Simulation summary

## TaNb3C3 [R3m], +0.5% biaxial strain in the (0001) plane
PBE results
volume per atom: 12.6 Å³ per atom

## monoclinic Si₃GeSn₂ [Cm]
LAK results
volume per atom: 25.8 Å³ per atom

## monoclinic HfPtS₄ [P2/m], under biaxial strain of +0.75% in the (100) plane
PBE+D3(BJ) results
volume per atom: 20.0 Å³ per atom

## cubic ordered Si₀.₈₇₅Ge₀.₁₂₅ [P-43m]
r2SCAN results
volume per atom: 20.4 Å³ per atom

## hexagonal WSnS₄ [P-6m2]
rVV10 results
volume per atom: 20.8 Å³ per atom

## monoclinic ordered Sn₀.₅Ge₀.₃Si₀.₂ [Cm]
PBE results
volume per atom: 29.0 Å³ per atom

## CuIn [P4/mmm], started as P4/mmm
PET-OMAD-S (machine-learned potential) results
remark: doubtful: it relaxed to a cell whose proportions differ from the given one's by over 8%
volume per atom: 16.6 Å³ per atom

## tetragonal NdHoNi₂O₆ [P4/mmm]
PBE+U results
volume per atom: 10.8 Å³ per atom

## tetragonal ordered Sn₁.₅Ge₀.₅C [I-4m2], uniaxial strain ∥ [110]: +2%
PET-OMAD-S (machine-learned potential) results
volume per atom: 19.7 Å³ per atom

## orthorhombic BaGeZr₂O₆ [Pmm2]
PBE results
volume per atom: 14.9 Å³ per atom

## V2CuAl [P3m1]
PBE results
volume per atom: 13.6 Å³ per atom

## tetragonal BaFe₂PbO₆ [P4/mmm]
MACE-MPA-0 (machine-learned potential) results
volume per atom: 12.8 Å³ per atom

## monoclinic Cs₂SnPbCl₃Br₃ [Pm]
SevenNet-l3i5+D3(BJ) (machine-learned potential) results
volume per atom: 36.5 Å³ per atom

## antiperovskite ZnCNi₃
LDA results
volume per atom: 10.0 Å³ per atom

## InB3N4 [Imm2]
PBE+D3(BJ) results
volume per atom: 11.4 Å³ per atom

## monoclinic WMoP₂As₂ [Cm], under biaxial strain of +2% in the (100) plane
r2SCAN results
volume per atom: 16.4 Å³ per atom